DFT results

β-Ga2O3 (C2/m) with Te on 4.17% of the Ga sites (1.6×10²¹ cm⁻³), periodic array of neutral dopants, site beside 6 O, at the undoped r2SCAN lattice, site symmetry m, no spin-orbit coupling by TASK on r²SCAN geometries (remark: not checked against measurements; another form is close in energy, and other methods may prefer it) -> mean energy of the majority-spin Te p level in the conduction band (above the valence band edge) 6.26 eV, bottom of the majority-spin Te p level in the conduction band (above the valence band edge) 5.76 eV, top of the majority-spin Te p level in the conduction band (above the valence band edge) 6.98 eV, filling of the majority-spin Te p level in the conduction band 0.0 %, share on Te of the majority-spin Te p level in the conduction band 39 %